Simulation summary

Compound & Space group & System & Method & Remark & Result \\
\hline
HF adsorbate on Mo(110) & - & - & r2SCAN+rVV10//rev-vdW-DF2 & the same calculation in rev-vdW-DF2 missed its lab check & adsorption energy E$_{ads}$ (negative = bound) -0.41 eV \\
the aqueous cleavage of the Hf-O bond of Hf(OH)3-OSi(OH)3 (a cluster model of a silicate of Hf) by OH⁻ & - & 3 further explicit waters, etchant at 1 mol/L, hydrolysis & r2SCAN-D4/SMD//B3LYP-D4 & this method missed its lab check; includes the metal's uptake of water; the metal may hold too few waters; forms with a further bridge, which can be much lower, were left out & free energy of the pre-reaction complex with respect to the isolated reactants at 25 °C -87.7 kJ mol⁻¹; transition-state Gibbs energy with respect to the separated reactants (Hf–O scission, 25 °C) -41.0 kJ mol⁻¹; product-complex free energy at 25 °C, referenced to the free reactants -71.3 kJ mol⁻¹ \\
one Rh atom on free-standing monolayer h-BN with a four-atom hole (one N and its three neighbours) whose 6 rim atoms are replaced by O & - & where it lands, in a periodic sheet of 68 atoms & r2SCAN+rVV10 & - & highest occupied molecular orbital (HOMO) energy with respect to the vacuum on the atom's side of the sheet -3.89 eV; LUMO energy referenced to vacuum at the atom-bearing face -2.55 eV \\
amorphous In-Ga-Zn oxide (In:Ga:Zn = 4:2:3) & - & In atom (bonded to 5 O; 3.35 Å from the defect) at an O vacancy (charge +2; the missing O was bonded to 1 In, 1 Ga and 1 Zn; nearest metals Zn at 2.2 Å, In at 2.2 Å, Ga at 2.3 Å, Zn at 3.3 Å and In at 3.4 Å) & r2SCAN meta-GGA & such values missed their lab check, which had only other elements; a learned potential made the glass & quadrupole coupling constant C_Q of ¹¹⁵In 158 MHz; EFG asymmetry parameter η 0.69 \\
gaseous TaEtCl2⁻ & - & doublet, anion of: dichloro(ethyl)tantalum & ωB97X-D3(BJ) & a ground state's spin is unsure & zero-point energy 1.773 eV \\
rhombohedral lithium tantalate & No. 161 & LiNbO$_{3}$-type phase, stretched in the [2-1-10] direction under uniaxial stress conditions & DFT (PBEsol) & not checked against measurements & engineering tensile strain at peak stress 8.7 % \\
the gas-phase reaction SnH3(NMe2) → SnH2 + HNMe2 & - & - & transition-state theory on CCSD(T)//PBE0-D3(BJ) & not checked against measurements & decadic logarithm of k∞ in s⁻¹ at a temperature of 200 °C -6.9; decadic logarithm of k∞ in s⁻¹ at a temperature of 300 °C -3.4; decadic logarithm of k∞ in s⁻¹ at a temperature of 400 °C -0.9 \\
gas-phase reaction CH2CHCHCO → CH2CHCH + CO & - & - & PBE0-D3(BJ) & not checked against measurements; a species has a lower, rearranged form & enthalpy of reaction at 298 K 293.6 kJ mol⁻¹; entropy change of the reaction at 298 K and 1 bar 161 J/(mol K) \\
α-quartz SiO2 & P3221 & interstitial Cu, net spin 0 μB at charge +1 and 1 μB at charge 0 & r2SCAN meta-GGA & one charge is never the lowest (negative U); one vibration describes it poorly; from an extrapolated curve; such values missed their lab check & Huang–Rhys factor on the q = 0 potential energy surface, starting from the q = +1 structure 85 \\
Cl-terminated Si(001)-(2×1) under −1.5% in-plane strain & - & reaction H2(g) + Cl* → H* + HCl(g) (exchange with a surface group; the two bonds swap partners) at a surface Si atom, 2.29 nm² surface cell & RPBE//r2SCAN+rVV10 & not checked against measurements & activation energy with respect to the adsorbed reactant 2.39 eV; TS energy vs. separated reactants 2.41 eV; E$_{b}$,rev referenced to the adsorbed products 1.90 eV \\
a (110) superlattice of perovskite SrTiO3 and LaAlO3 & - & 3 and 1 cation planes in turn, stress-free, space group Pmma, pseudocubic axes a ≤ b, single domain at 0 K and fixed strain & DFT (PBEsol) & the same calculation in r2SCAN+rVV10 missed its lab check; its symmetry isn't settled; omits the quantum motion that keeps real SrTiO3 non-polar & static relative permittivity ε$_{r}$ (lowest principal value) 79.4; middle eigenvalue of the static dielectric tensor 108; static dielectric constant ε$_{s}$ (largest principal component) 208 \\
ferroelectric orthorhombic hafnium oxide & - & $\mathrm{H_{i}}$-$\mathrm{V_{Hf}}$, charge -3, C1 symmetry, local vibrational mode: the highest of 2, mainly a stretch of O-H & r2SCAN meta-GGA & - & harmonic frequency shift on replacing the defect's hydrogen with deuterium -1007.4 cm⁻¹; ν(H)/ν(D) (harmonic, H → D at the defect) 1.374; ¹⁶O → ¹⁸O isotope shift of the harmonic frequency for an O atom 0.97 Å from the defect H atom -12.0 cm⁻¹ \\
clean α-Al$_{2}$O$_{3}$(0001) slab & - & C atom (bonded to 3 H and Si; C-Si 1.85 Å; one of 2 alike) of intact adsorbed SiMe3(OMe), areal coverage of 0.73 per square nanometer & HSE06 ΔSCF on r2SCAN+rVV10 geometries & not checked against measurements; at best metastable, as a reacted form is lower & core-level C 1s binding-energy shift (relative to C bonded to 3 H and Si in gaseous SiMe3(OMe)) -0.26 eV \\
trigonal tellurium & No. 152 & $\mathrm{Ni_{i}}$ defect & HSE06 hybrid DFT & an unsure finite-size correction; a lower state may be missing; this method missed its lab check on levels & photoluminescence linewidth at room temperature for recombination of a valence-band hole with the defect in charge state 0 0.25 eV \\
an isolated pair of neutral Mo and Rh atoms & - & lowest electronic state found, classical scattering by the repulsive part of the potential, by centre-of-mass energy & scalar-relativistic ωB97M-V & not checked against measurements & momentum-transport cross section for collisions at 100 eV 4.44 Å²; momentum-transport cross section for collisions at 300 eV 3.00 Å²; momentum-transport cross section for collisions at 1000 eV 1.78 Å²; momentum-transport cross section for collisions at 3000 eV 0.955 Å² \\
reduced-density amorphous InGaZnO$_{4}$ (ρ = 4.75 g cm⁻³) & - & In atom (bonded to 6 O; to 5 O without the defect; 3.03 Å from the defect) at interstitial H (charge +1; as a hydroxyl; nearest metals Ga at 2.5 Å, In at 2.8 Å, In at 2.9 Å, In at 3.0 Å and In at 3.0 Å) & HSE06 on r2SCAN geometries & such values missed their lab check, which had only other elements; a learned potential made the glass; includes a lasting rearrangement of the glass & quadrupole coupling constant C_Q of ¹¹⁵In 293 MHz \\
gas-phase reaction Sn(iPr)(NMe2)3 → Sn(NMe2)3 + iPr & - & - & a collision-limit estimate on PBE0-D3(BJ) & not checked against measurements & log10 of an upper bound on the high-pressure rate constant in s⁻¹ at 200 °C -2.9; log10 of an upper bound on the high-pressure rate constant in s⁻¹ at 300 °C 1.2; log10 of an upper bound on the high-pressure rate constant in s⁻¹ at 400 °C 4.1 \\
COH adsorbate on Cu(111) & - & - & RPBE//rev-vdW-DF2 & the same calculation in rev-vdW-DF2 missed its lab check & energy of formation from CH$_{4}$(g), H$_{2}$O(g) and H$_{2}$(g) 3.37 eV \\
HfCp(NMe2)3 adsorbed on fluorinated monoclinic ZrO2(-111), with 18.0 F per nm² & - & coverage 0.75 per nm², intact & rev-vdW-DF2//r2SCAN+rVV10 & not checked against measurements; the surface is metastable, as it has a lower form; a bond of the surface opens & adsorption energy (negative if bound) -1.50 eV \\
gaseous CoCl2(CO) & - & - & PBE0-D3(BJ) & a ground state's spin is unsure & broken-symmetry doublet–quartet energy difference, E(BS doublet) − E(quartet) 42.5 kJ mol⁻¹ \\
(111) surface of iridium with 25% of its fcc hollows occupied by oxygen in a 2×2 superstructure & - & C atom (bonded to H, 2 C and Ru; one of 9 alike) of intact adsorbed RuCp2, areal coverage of 0.98 per square nanometer & r2SCAN ΔSCF on r2SCAN+rVV10 geometries & not checked against measurements; partly dissociated, with a bond stretched by over 18% & initial-state part of the C 1s shift (relative to C bonded to H, 2 C and Ru in gaseous RuCp2, after adding the adsorbate-free surface's work function) 2.25 eV \\
cubic carbon & No. 227 & $\mathrm{Cl_{C}}$ defect, charge -1, spin 1, about C2v symmetry, nucleus: C with 4 C at 1.53 to 1.56 Å, 2.56 Å from the atom with the most spin, mean of 4 alike & DD-PBE0 on HSE06 geometries & - & isotropic ¹³C hyperfine coupling constant 8.74 MHz; dipolar ¹³C hyperfine coupling constant T (A∥ = a$_{iso}$ + 2T) 0.68 MHz; atomic spin population (Voronoi partitioning) 0.011 electrons \\
amorphous Si3N4 with 4.3 NH2 and 4.3 NH per nm² & - & reaction N-H* + Ru(C6H6)(chd) → N-Ru(C6H6)(chd·H)* (Ru(C6H6)(chd) = (benzene)(1,3-cyclohexadiene)ruthenium) at a full inhibitor layer of acetylacetone (enol) (bound by Hacac + NH2* → C5H7O2* + NH3; 3.4 per nm²), less one molecule per cell,, 1.16 nm² cell & rev-vdW-DF2//r2SCAN+rVV10 & not checked against measurements; a spectator ligand has slipped on or left its metal; its edge-sharing tetrahedra may be unusually reactive; one patch of a glass that a learned potential made; the slab has a lower form & reaction energy to the adsorbed products, relative to the separated reactants 1.42 eV \\
Al$_{0.75}$Sc$_{0.25}$N (wurtzite), Y content 8.33% of cation sites & - & (0001) thin film under +2% biaxial strain, one quasirandom Al$_{32}$Sc$_{12}$Y$_{4}$N$_{48}$ supercell & DFT (PBEsol) & the same calculation in r2SCAN+rVV10 missed its lab check & electronic dielectric constant in the basal plane 5.53; ε∞ (E ∥ c) 5.84 \\
Ge & Fd-3m & V on Ge's site at the extrinsic stacking fault on (111), charge +1 & PBEsol on rescaled r2SCAN geometries (VASP) & not checked against measurements; the charge may not stay on the guest & segregation energy at the site closest to the fault plane (negative = bound) -0.009 eV; segregation energy at the lowest-energy site near the fault (negative = bound) -0.030 eV \\
WO$_{2}$Br(ads) → WO$_{2}$(ads) + Br(ads) on the W(110) surface & - & - & optB88-vdW//rev-vdW-DF2 & this method puts whole depositions too far uphill & reaction energy for separately adsorbed reactants and products -0.65 eV \\
bare Ru(0001) surface & - & reaction [C2H2N3]H* + Ru(EtCp)2 → [C2H2N3]Ru(EtCp)* + EtCpH (Ru(EtCp)2 = bis(ethylcyclopentadienyl)ruthenium) at a full inhibitor layer of 1,2,4-triazole (bound by triazole → C2H3N3*; 3.8 per nm²), less one molecule per cell,, lateral cell area 1.57 nm², under 10 Pa of gas & transition-state theory on rev-vdW-DF2//r2SCAN+rVV10 & not checked against measurements; an unconfirmed saddle; the separated products may be too high; with estimated vibrations & log10 of net reaction events per site per second at 150 °C, disregarding competing reactions -18.1; log10 of net reaction events per site per second at 250 °C, disregarding competing reactions -15.0; log10 of net reaction events per site per second at 350 °C, disregarding competing reactions -12.8 \\
fluorinated (010)-oriented beta-phase Ga$_{2}$O$_{3}$, fluorine areal density 11.6×10¹⁴ cm⁻² & - & reaction Ga* + 3 F* + SiH4(g) → Ga vacancy + GaHF2(g) + SiH3F(g) at a top Ga atom (originally bonded to 3 F and 2 O), 1.37 nm² surface cell & HSE06-D3(BJ)//r2SCAN+rVV10 & r2SCAN+rVV10 missed its lab check on which materials etch; the surface is metastable, as it has a lower form & overall energy of reaction per atom etched 3.54 eV \\
process ReS3(g) + e⁻ → ReS2(g) + S⁺(g) + 2e⁻ & - & - & B2GP-PLYP-D3(BJ)//ωB97X-D3(BJ) & not checked against measurements; spin-contaminated & 0 K thermochemical threshold energy 15.52 eV \\
amorphous In-Ga-Zn oxide (In:Ga:Zn = 2:1:1) & - & In atom (bonded to 5 O; 2.51 Å from the defect) at an O vacancy (charge 0; the missing O was bonded to 2 In and 2 Zn; nearest metals Zn at 1.6 Å, Zn at 1.9 Å, In at 2.1 Å, In at 2.5 Å and Ga at 3.4 Å) & LAK on r2SCAN geometries & such values missed their lab check, which had only other elements; a learned potential made the glass & quadrupole coupling constant C_Q of ¹¹⁵In -155 MHz \\
romarchite (tin monoxide) & - & $\mathrm{F_{O}}$ defect, charge +1, atom: Sn with 3 O at 2.14 to 2.23 Å and 1 F at 2.37 Å, 2.4 Å from the defect & PBEsol ΔSCF on r2SCAN geometries & such values missed their lab check, which had only other elements & ΔE$_{B}$(Sn 3d) relative to the perfect crystal 0.37 eV \\
wurtzite AlN & P63mc & Ti on Al's site, neutral, 1 unpaired electron, 1e20 defects/cm³, averaged over directions & HSE06 (partly with r2SCAN force constants) + T-matrix and Boltzmann transport & the same calculation in r2SCAN missed its lab check; leaves out scattering by the defect's spin or reorientation & κ$_{L}$ (300 K, defect mass perturbation only) 256 W/mK; LTC at room temperature with the defect modelled solely by changes in interatomic force constants 219 W/mK \\